| crystal | system | theory | remark | result |
|---|---|---|---|---|
| CH2OH* → HCHO* + H* on η2-CuAl(001) (Al/Cu-terminated, axis convention b < c < a) | - | rev-vdW-DF2 | not checked against measurements | reaction energy (each species adsorbed separately) -0.39 eV |
| fluorinated monoclinic HfO2(-111), with 18.3 F per nm², after adding 6.1 HF per nm² | one impact of a neutral 50 eV Ar atom, incident along the normal, on a line that passes 1.12 Å from H 2.2 Å below the top and 0.58 Å from O 2.9 Å below the top, slab at 0 K | r2SCAN molecular dynamics | the total energy wasn't well conserved; one trajectory, not a mean | kinetic energy of the atoms that stay (at the run's end, after 273 fs) 20.83 eV; gain in potential energy (at the run's end, after 273 fs) 17.34 eV; energy carried off by the damping that stands for the surrounding solid (at the run's end, after 273 fs) 12.88 eV |
| SiH2Cl on the Co/Si-terminated (100) surface of CoSi at an initial CH2CHCH2 coverage of 3.4 nm⁻² | 1.17 nm² cell | rev-vdW-DF2 | the layer rearranges into a higher form than its reference, and a lower one may exist | shortest bond from adsorbate Si to surface Co 2.23 Å; shortest bond from adsorbate Si to surface Si 2.58 Å; shortest bond from adsorbate H to surface Co 1.58 Å; shortest bond from adsorbate Cl to surface Co 2.53 Å; longest Si-H bond length within the adsorbate 1.79 Å; Si-Cl bond length within the adsorbate 2.24 Å |
| exchange reaction SnHCl(g) + SiH4(g) → SnH2(g) + SiH3Cl(g) | - | transition-state theory with Eckart tunneling on PW6B95-D3(BJ)//ωB97X-D3(BJ) | not checked against measurements | log10 of the rate constant in cm³ molecule⁻¹ s⁻¹ (100 °C, high-pressure limit) -22.1; log10 of the rate constant in cm³ molecule⁻¹ s⁻¹ (200 °C, high-pressure limit) -20.2; log10 of the rate constant in cm³ molecule⁻¹ s⁻¹ (300 °C, high-pressure limit) -18.9; log10 of the rate constant in cm³ molecule⁻¹ s⁻¹ (400 °C, high-pressure limit) -17.9 |
| α-cristobalite SiO2(101) surface with 4.9 single silanol groups/nm² | reaction O-H* + SnCl4 → O-SnCl3* + HCl (first ligand exchange), 1.63 nm² cell | RPBE//r2SCAN+rVV10 | r2SCAN+rVV10 missed its lab check on barriers | activation barrier (from the adsorbed state) 1.07 eV; transition-state energy (relative to the separated reactants) 1.29 eV; reverse barrier (from the adsorbed products) 0.50 eV; overall barrier (largest rise from any state to a later one, desorption included) 1.29 eV |
| the aqueous cleavage of the Si-C bond of Si(OH)2F-CH2SiH3 (a cluster model of SiC or SiCO) by HF with H3O⁺ | 3 further explicit waters, etchant at 1 mol/L, its parts already together, associative path | r2SCAN-D4/SMD//B3LYP-D4 | this method missed its lab check | Gibbs energy barrier at 25 °C (largest rise from the reactants or any minimum reached first) 138.0 kJ/mol; log10 of the Eyring rate per bond in s⁻¹ (25 °C, 1 mol/L of preassociated etchant) -11.4 |
| initially bare amorphous InGaZnO4, then modified (O replaced by 2 F: 3.4 per nm²) | recoil ejection of ZnF from the surface, kick along the outward normal to the group ZnF as a whole with ligands that it shared with its neighbours, which has 2 Zn-O, 2 Zn-F and 1 F-Ga bonds to the surface and whose Zn lies 1.20 Å below the highest atom, 1.16 nm² cell at 0 K | r2SCAN+rVV10 on r2SCAN geometries | not checked against measurements; a learned potential made the glass | frozen-atom removal energy (to take neutral ZnF far away with every atom frozen) 9.00 eV |
| unmodified tantalum (110) | ordered monolayer of the phosphonic acid C12H11O3P (R-PO(OH)2 → RPO3H* + ½ H2, R = biphenyl-4-yl), 4.35 molecules per nm², 2 per cell | r2SCAN+rVV10 on rev-vdW-DF2 geometries | this kind of calculation missed its lab check; such changes were mostly too negative | change in work function on coating -2.74 eV |
| Ru(0001) (clean) | band of the scissor of CH2 bonded to C and Zn (one mode per cell) at the reacting site before the step ZnEt* → Zn* + Et* (earlier: ZnEt2 dissociates at its bond to Et), 1.0 nm² cell | r2SCAN+rVV10 | such values missed their lab check in r2SCAN+rVV10 | harmonic wavenumber 1435 cm-1 |
| amorphous In-Ga-Zn oxide (In:Ga:Zn = 4:1:1) | O atom (bonded to 3 In at 2.00 to 2.09 Å), defect-free, quenched sample 6 | r2SCAN with semicore states | such values missed their lab check; a learned potential made the glass | quadrupole coupling C_Q of ¹⁷O 4.13 MHz |
| amorphous ternary oxide containing indium and zinc in a mole ratio of 1 to 1 | O atom (bonded to 1 In and 2 Zn; 2.89 Å from the defect) at an O vacancy (charge +2; the missing O was bonded to 4 In; nearest metals In at 2.6 Å, In at 2.7 Å, In at 2.7 Å, In at 2.8 Å and Zn at 3.4 Å) | r2SCAN meta-GGA | not checked against measurements; a learned potential made the glass; includes a lasting rearrangement of the glass; without the cell's charged background, about 0.2 eV higher per unit of positive charge; with the core hole its sign may differ | initial-state O 1s binding-energy shift (relative to its element's mean in the defect-free film) -0.14 eV; initial-state O 1s binding-energy shift (relative to the same atom without the defect) 0.26 eV |
| rutile germanium dioxide | W atom occupying a Ge lattice site (W_Ge), charge +1, spin 1/2, about D2h symmetry, nucleus: O with 3 Ge at 1.87 to 1.92 Å, 3.46 Å from the atom with the most spin, mean of 4 alike | DD-PBE0 on HSE06 geometries | - | isotropic ¹⁷O hyperfine coupling a -5.81 MHz; axial ¹⁷O hyperfine coupling b (A∥ = a + 2b) -1.02 MHz; quadrupole coupling eQVzz/h of ¹⁷O 8.12 MHz; net spin on the atom (in its Voronoi cell) 0.006 electrons |